First-principles data

HSE06 (relaxed in HSE06) gives an O vacancy in amorphous InGaZnO4 of low density (4.75 g/cm³) (168-atom sample no. 3) (remark: a learned potential made the glass; not checked against measurements) a migration energy for long-range transport measured from the global-minimum site, charge state +2 of 1.64 eV.